{"formula": "hexagonal lanthanum oxide", "case": "nitrogen-zirconium pair (N_O–Zr_La), most stable geometry for each charge state", "xc": "DFT-HSE06", "remark": "not checked against measurements", "formation energy change ΔE_form at the VBM for defect charge -2 and a -1.5% hydrostatic change in cell volume [meV]": 15, "formation energy change ΔE_form at the VBM for defect charge -2 and a +1.5% hydrostatic change in cell volume [meV]": -32, "E_form(ε_biax = -2%) − E_form(ε_biax = 0), (001) plane, q = -2, E_F = E_V [meV]": -40, "change in defect formation energy at -1% strain under uniaxial stress along [100] for charge state -2, most favorable orientation, Fermi level at the VBM [meV]": -93, "change in defect formation energy at +1% strain under uniaxial stress along [100] for charge state -2, most favorable orientation, Fermi level at the VBM [meV]": -109}
{"formula": "Ru(0001), with a full layer of H in fcc hollows", "case": "Si atom (bonded to H and 2 Cl, and to 3 Ru of the surface) of intact adsorbed SiCl2, coverage 0.99 per nm²", "xc": "RPBE ΔSCF on r2SCAN+rVV10 geometries", "remark": "its lab check passed, but had no case like this; a bond of the surface opens", "Si 2p3/2 core-level binding energy relative to E_F (calibrated against one experimental peak) [eV]": 100.89}
{"formula": "a-InGaZnO (In:Ga:Zn = 2:3:1)", "case": "In atom (neighbours O at 2.11, 2.12, 2.12, 2.14, 2.25 and 2.29 Å; nearest metal Zn at 2.79 Å), no defects, quench #3", "xc": "HSE06 ΔSCF on r2SCAN geometries", "remark": "not checked against measurements; a learned potential made the glass", "In 3d core-level binding energy shift relative to the In average in the defect-free film [eV]": -0.14}
{"formula": "substrate-free ZrO2 film 6 cation layers thick, cut parallel to the (100) plane of the non-polar Pbcn crystal", "case": "indexed in a 5.0 × 5.6 × 5.2 Å basis, double-sided replacement of oxygen with NH, 1 per side per 29 Å² cell", "xc": "one-shot HSE06 on r2SCAN+rVV10 orbitals and geometries", "remark": "not checked against measurements; the Pbcn crystal isn't quite a minimum; it may have no barrier to the lower form; only metastable", "E_surf (mean of both faces, relative to the crystal and free NH3 and H2O at 0 K) [J/m2]": 2.43, "E_form referenced to monoclinic P21/c bulk and free molecular NH3 and H2O at 0 K [meV per cation]": 843.0}
{"formula": "diffusion of the interstitial B in bulk CsCl-type RhAl", "xc": "DFT-r2SCAN", "remark": "not checked against measurements", "energy barrier for migration [eV]": 0.65}
{"formula": "amorphous HfAl2O5", "case": "reaction Hf-O + HBr → Hf-Br + H-O of one molecule with one Hf-O bond, at one 2.96 Å bond picked as typical, with the attacked Hf bonded to 6 O, and the leaving O to 3 Al at angles of 74°, 77° and 136° to the bond", "xc": "r2SCAN+rVV10", "remark": "a learned potential made the glass; other bonds change too; the molecule falls apart with no barrier; includes a settling of the glass itself; the search may have missed a lower form; counted from a lower form of the glass", "zero-point energy correction to the reaction energy (relative to the free gas and the empty glass) [eV]": 0.17}
{"formula": "isolated Ag adatom on single-layer MoSe2", "xc": "r2SCAN+rVV10", "nearest-neighbour distance to Se at the preferred adsorption site [Å]": 2.82, "vertical adatom height in the most favourable adsorption site, referenced to the clean surface's outermost atom [Å]": 2.09, "q_Bader at the most stable adsorption site [e]": 0.20, "absolute Hirshfeld spin moment of the adatom at its most stable site [μ_B]": 0.43}
{"formula": "NH2-terminated α-cristobalite SiO2(101) (4.9 NH2/nm²)", "case": "N atom (in C6H18N3Sn; bonded to 2 C and Sn; one of 3 alike) of the adsorbed product of the step N-H* + Sn(NMe2)4 → N-Sn(NMe2)3* + HNMe2, adsorbate coverage of 0.61 per nm²", "xc": "r2SCAN ΔSCF on r2SCAN+rVV10 geometries", "remark": "not checked against measurements; one of several forms of this termination; the surface is metastable, as it has a lower form; the product may have lower forms", "N 1s core-level shift (CLS) referenced to N with 2 C and one Sn as bonded neighbors in the isolated Sn(NMe2)4 molecule [eV]": -0.87, "N 1s core-electron binding-energy shift excluding final-state relaxation, relative to N coordinated by 2 C and Sn in gas-phase Sn(NMe₂)₄ [eV]": -0.29, "final-state component of the N 1s XPS shift relative to N with 2 C and Sn neighbors in gaseous tetrakis(dimethylamido)tin [eV]": -0.58}
{"formula": "Cu(dmap)2 adsorbed on Al-terminated θ-CuAl2(001) precovered with 2.7 C2H5 per nm²", "case": "1.83 nm² cell, dmap: 1-dimethylamino-2-propoxide", "xc": "optB88-vdW//rev-vdW-DF2", "remark": "the same calculation in rev-vdW-DF2 missed its lab check on clean surfaces; the surface itself rearranges; an adsorbed state may be short-lived; a bond is so stretched that an adsorbate may be little more than its pieces", "change in adsorption energy relative to the clean surface (positive = weaker binding) [eV]": -0.10}
{"formula": "zincite (zinc oxide)", "case": "silver-lithium pair (Ag_Zn–Li_Zn), charge 0, spin 1, about Cs symmetry, nucleus: Zn with 4 O at 1.92 to 2.01 Å, 3.34 Å from the atom with the most spin, mean of 2 alike", "xc": "DD-PBE0 on HSE06 geometries", "atomic spin population (Voronoi partitioning) [electrons]": 0.004}
{"formula": "a-InGaZnO (In:Ga:Zn = 1:3:2)", "case": "O atom (bonded to 2 In and 1 Ga; 3.24 Å from the defect) at interstitial H (charge -1; as a hydroxyl; nearest metals Zn at 2.7 Å, Ga at 2.7 Å, Ga at 2.9 Å, In at 2.9 Å and Ga at 3.2 Å)", "xc": "DFT-r2SCAN", "remark": "not checked against measurements; a learned potential made the glass; metals trap two of the electrons, and in HSE06 such forms are almost never as stable as charge +1; without the cell's charged background, about 0.2 eV higher per unit of positive charge; with the core hole its sign may differ", "O 1s BE shift (initial state only) vs. mean O BE of the defect-free film [eV]": -0.17, "initial-state O 1s core-level binding energy shift relative to the same atom in the defect-free structure [eV]": -0.23}
{"formula": "bare rutile SnO2(110)", "case": "ordered monolayer of the phosphonic acid C11H25O3P (R-PO(OH)2 → RPO3H* + H*, R = undecyl, H* on a surface anion), grafting density 3.11 molecules/nm², 2 per simulation cell", "xc": "rev-vdW-DF2", "remark": "this kind of calculation missed its lab check; sensitive to the slab's thickness; a proton has passed between the heads, so the equation gives their average form", "monolayer thickness d between the uppermost atoms of the uncoated substrate and of the molecules, neglecting H [Å]": 10.0}